First-principles data

Sc₂TiAlN (#123); r²SCAN; total magnetic moment per atom 0.00 Bohr magnetons per atom
Ti₅SnSi₂ (#140); r²SCAN; total magnetic moment per atom 0.00 Bohr magnetons per atom
FeCo₂Ge₄ (#12); r²SCAN; total magnetic moment per atom 0.00 Bohr magnetons per atom
CaLa₄Co (#11); r²SCAN; total magnetic moment per atom 0.00 Bohr magnetons per atom
KAg₂(SeO₃)₂ (#2); r²SCAN; total magnetic moment per atom 0.00 Bohr magnetons per atom
Na₂MnHf₂Te₆ (#12); r2SCAN+rVV10; total magnetic moment per atom 0.00 Bohr magnetons per atom
TiCoAl (#189); r²SCAN; total magnetic moment per atom 0.05 Bohr magnetons per atom
CaCo₆Ge₆ (#71); r²SCAN; total magnetic moment per atom 0.00 Bohr magnetons per atom
Mn₂V₃Sb(PO₄)₆ (#1); r2SCAN+U; total magnetic moment per atom 0.06 Bohr magnetons per atom
Rb₂VBr₄ (#139); r2SCAN+U+rVV10; total magnetic moment per atom 0.00 Bohr magnetons per atom
Na₂PaIrO₆ (#12); r²SCAN; total magnetic moment per atom 0.00 Bohr magnetons per atom
TiFe₂B₂ (#139); r²SCAN; total magnetic moment per atom 0.78 Bohr magnetons per atom
Bi2CoTiO6 (P21/c); r2SCAN+U; total magnetic moment per atom 0.00 Bohr magnetons per atom
CeGdO2Te (I4mm); r²SCAN; total magnetic moment per atom 0.00 Bohr magnetons per atom
K2PbNpS4 (P2/m); r2SCAN+rVV10; total magnetic moment per atom 0.00 Bohr magnetons per atom
Sc₂Co₃Si₅ (#15); r²SCAN; total magnetic moment per atom 0.00 Bohr magnetons per atom
CaPbMn₂F₈ (#65); r2SCAN+U; total magnetic moment per atom 0.00 Bohr magnetons per atom
LiTl₂UCl₆ (#14); r2SCAN+U; total magnetic moment per atom 0.30 Bohr magnetons per atom
RbLiReBr₆ (#163); r2SCAN+rVV10; total magnetic moment per atom 0.00 Bohr magnetons per atom
Y₈Ni₂Pd (#12); r²SCAN; total magnetic moment per atom 0.08 Bohr magnetons per atom
MnAlW2O8 (P-1); r2SCAN+U; total magnetic moment per atom 0.00 Bohr magnetons per atom
AcGaIO6 (P312); r²SCAN; total magnetic moment per atom 0.11 Bohr magnetons per atom
Al₃Pu(BO₃)₄ (#5); r²SCAN; total magnetic moment per atom 0.25 Bohr magnetons per atom
Ti6CoTe2 (P-62m); r²SCAN; total magnetic moment per atom 0.00 Bohr magnetons per atom
HfZr2Ti (I-4m2); r²SCAN; total magnetic moment per atom 0.13 Bohr magnetons per atom
Ti₃Zn₂Al₂ (#65); r²SCAN; total magnetic moment per atom 0.00 Bohr magnetons per atom
CoRhPt₂ (#123); r²SCAN; total magnetic moment per atom 0.79 Bohr magnetons per atom
La₂CoPt₃Ge₄ (#115); r²SCAN; total magnetic moment per atom 0.00 Bohr magnetons per atom
Rh2FeSi (I4/mmm); r²SCAN; total magnetic moment per atom 1.03 Bohr magnetons per atom
Na2Ni3(PO4)2(OH)2 (C2/m); r2SCAN+U; total magnetic moment per atom 0.00 Bohr magnetons per atom
Co₂IrAl₃ (#123); r²SCAN; total magnetic moment per atom 0.00 Bohr magnetons per atom
RbTlNpBr₆ (#163); r2SCAN+rVV10; total magnetic moment per atom 0.33 Bohr magnetons per atom